Simulation summary

TM gives Ti3RhPt2 intermetallic [P4/mmm] a D(E) averaged from about 0.2 eV below to about 0.2 eV above E_F of 1.088 states/eV per atom.

DFT-PBEsol predicts that Zr2TiNb6 intermetallic [Fmmm] has a D(E) averaged from about 0.2 eV below to about 0.2 eV above E_F of 1.586 states/eV per atom.

r2SCAN+SOC predicts that T′-La2CuO4 [I4/mmm] has a D(E) averaged from about 0.2 eV below to about 0.2 eV above E_F of 0.109 states/eV per atom.

BLYP predicts that In2SiBi2 [C2/m] (remark: doubtful) has a D(E) averaged from about 0.2 eV below to about 0.2 eV above E_F of 0.491 states/eV per atom.

DFT (LDA) gives WPtNi2 intermetallic [I-4m2] a D(E) averaged from about 0.2 eV below to about 0.2 eV above E_F of 0.673 states/eV per atom and an average band velocity magnitude at E_F of 3.103 10⁵ m/s.

optB88-vdW gives TiNiCuAl intermetallic [P-6m2] (lattice parameters set to ZrNiCuAl values) a D(E) averaged from about 0.2 eV below to about 0.2 eV above E_F of 0.772 states/eV per atom.

DFT-HSE06 gives Sc4PdNi2Cu intermetallic [R-3m] a D(E) averaged from about 0.2 eV below to about 0.2 eV above E_F of 0.474 states/eV per atom, a Hill shear modulus of 47.70 GPa, a Young's modulus (Voigt–Reuss–Hill average) of 124.7 GPa, a stiffness matrix element C11 of 168.1 GPa, a stiffness matrix element C12 of 77.60 GPa and a stiffness matrix element C13 of 77.67 GPa.

DFT (LDA) predicts that LaYNi4In2 intermetallic [P-6m2] has a D(E) averaged from about 0.2 eV below to about 0.2 eV above E_F of 0.594 states/eV per atom.

DFT (LDA) predicts that WRu [Pmma] has a D(E) averaged from about 0.2 eV below to about 0.2 eV above E_F of 1.056 states/eV per atom and an average band velocity magnitude at E_F of 3.807 10⁵ m/s.

DFT-PBEsol predicts that CaZrCu2 intermetallic [P4/mmm] (lattice parameters set to CaZrIr2 values) has a D(E) averaged from about 0.2 eV below to about 0.2 eV above E_F of 0.856 states/eV per atom, a direction-averaged Drude plasma frequency of 4.347 eV, a Drude plasma frequency for light polarized in the basal plane of 5.032 eV, a direction-averaged ρλ of 10.08 10⁻¹⁶ Ω m² and a basal-plane ρλ of 7.658 10⁻¹⁶ Ω m².

optB86b-vdW gives the cerium osmium silicide CeOsSi3 [I4mm] a D(E) averaged from about 0.2 eV below to about 0.2 eV above E_F of 0.987 states/eV per atom.

DFT-PBEsol predicts that FeCo2Ga intermetallic [Fm-3m] (under uniaxial strain of -1.5% in the [111] direction) has a D(E) averaged from about 0.2 eV below to about 0.2 eV above E_F of 0.288 states/eV per atom, an average band velocity magnitude at E_F of 5.874 10⁵ m/s, a DOS spin polarization near E_F of 50.32 %, a max. atomic spin moment m_s of 2.752 Bohr magnetons, a strain-induced change in total energy of 3.017 meV atom⁻¹ and a σ (uniaxial, tension positive) of -5.836 GPa.

DFT-HSE06 predicts that HfPtAl intermetallic [P6_3/mmc] has a D(E) averaged from about 0.2 eV below to about 0.2 eV above E_F of 0.630 states/eV per atom.

MGGAC gives ordered Mo0.75W0.25N [P-6m2] a D(E) averaged from about 0.2 eV below to about 0.2 eV above E_F of 0.513 states/eV per atom.

AM05 predicts that Ru2Si [P-62m] has a D(E) averaged from about 0.2 eV below to about 0.2 eV above E_F of 0.761 states/eV per atom.

DFT-r2SCAN predicts that the hafnium titanium aluminum carbide Hf2TiAlC4 [Pmmm] has a D(E) averaged from about 0.2 eV below to about 0.2 eV above E_F of 0.323 states/eV per atom.

r2SCAN+SOC predicts that Li2Zn3 intermetallic [P-3m1] has a D(E) averaged from about 0.2 eV below to about 0.2 eV above E_F of 0.366 states/eV per atom.

vdW-DF-cx gives YMo5 intermetallic [P4/mmm] a D(E) averaged from about 0.2 eV below to about 0.2 eV above E_F of 0.786 states/eV per atom.

OFR2 predicts that the gallium antimonide Ga3Sb2 [P-3m1] has a D(E) averaged from about 0.2 eV below to about 0.2 eV above E_F of 0.355 states/eV per atom.

rev-vdW-DF2 predicts that TiNbV4 [F-43m] has a D(E) averaged from about 0.2 eV below to about 0.2 eV above E_F of 1.793 states/eV per atom.

DFT-HSE06 predicts that Y2Hf2GeSi [P4mm] (on the lattice of Y2Ti2GeSi) has a D(E) averaged from about 0.2 eV below to about 0.2 eV above E_F of 0.586 states/eV per atom.

DFT-PBEsol predicts that V5Fe intermetallic [Cmmm] has a D(E) averaged from about 0.2 eV below to about 0.2 eV above E_F of 0.952 states/eV per atom, a Hill shear modulus of 67.83 GPa, a Young's modulus (Voigt–Reuss–Hill average) of 184.5 GPa, a Hill-averaged Poisson ratio of 0.360, a speed of sound (longitudinal, polycrystalline) of 6.646 km/s and a polycrystalline shear wave velocity of 3.110 km/s.

OFR2 gives Mn7Al2 intermetallic [P-3m1] (remark: doubtful) a D(E) averaged from about 0.2 eV below to about 0.2 eV above E_F of 0.766 states/eV per atom, a DOS spin polarization near E_F of 78.66 % and a max. atomic spin moment m_s of 2.680 Bohr magnetons.

DFT-HSE06 gives the lanthanum scandium phosphide LaScP2 [P4/mmm] a D(E) averaged from about 0.2 eV below to about 0.2 eV above E_F of 0.051 states/eV per atom, a Hill shear modulus of 55.43 GPa, a Young's modulus (Voigt–Reuss–Hill average) of 136.2 GPa, a stiffness matrix element C11 of 153.8 GPa, a stiffness matrix element C12 of 67.53 GPa and a stiffness matrix element C13 of 29.64 GPa.

DFT-r2SCAN gives SrAu2Al2 [I4/mmm] a D(E) averaged from about 0.2 eV below to about 0.2 eV above E_F of 0.469 states/eV per atom, a direction-averaged Drude plasma frequency of 5.934 eV, a Drude plasma frequency for light polarized in the basal plane of 6.485 eV, a direction-averaged ρλ of 11.29 10⁻¹⁶ Ω m², a basal-plane ρλ of 9.493 10⁻¹⁶ Ω m² and an out-of-plane (c-axis) ρλ product of 18.15 10⁻¹⁶ Ω m².

DFT-PBEsol gives Cu2SbTe [Amm2] a D(E) averaged from about 0.2 eV below to about 0.2 eV above E_F of 0.394 states/eV per atom, an average band velocity magnitude at E_F of 7.460 10⁵ m/s, a Hill shear modulus of 25.65 GPa, a Young's modulus (Voigt–Reuss–Hill average) of 67.51 GPa, a direction-averaged Drude plasma frequency of 6.074 eV and a direction-averaged ρλ of 12.42 10⁻¹⁶ Ω m².

OFR2 gives BaIn2Ga2 intermetallic [I4/mmm] ((110) biaxial strain, ε_∥ = +3.6%, ε_⊥ = 0) a D(E) averaged from about 0.2 eV below to about 0.2 eV above E_F of 0.276 states/eV per atom, a strain-induced change in total energy of 21.21 meV atom⁻¹ and a mean biaxial stress (tension positive) of 3.543 GPa.

DFT (LDA) predicts that SnPb3C2Ge2 [Pmm2] (-1.6% isotropic strain within the (001) plane) has a D(E) averaged from about 0.2 eV below to about 0.2 eV above E_F of 0.268 states/eV per atom.

WC gives CdNi2Ga intermetallic [P4/mmm] (lattice parameters set to MgNi2Ga values) a D(E) averaged from about 0.2 eV below to about 0.2 eV above E_F of 0.529 states/eV per atom and an average band velocity magnitude at E_F of 5.526 10⁵ m/s.

SCAN gives Ti3CN2 [Immm] a D(E) averaged from about 0.2 eV below to about 0.2 eV above E_F of 0.349 states/eV per atom.

SCAN+rVV10 predicts that LaSc3S4 [Pm-3m] (-0.75% biaxial strain in the (001) plane) has a D(E) averaged from about 0.2 eV below to about 0.2 eV above E_F of 0.540 states/eV per atom, a strain-induced change in total energy of 2.264 meV atom⁻¹ and a mean biaxial stress (tension positive) of -2.010 GPa.

HSE12s gives the gold tin arsenide AuSnAs [P3m1] a D(E) averaged from about 0.2 eV below to about 0.2 eV above E_F of 0.423 states/eV per atom and an average band velocity magnitude at E_F of 9.922 10⁵ m/s.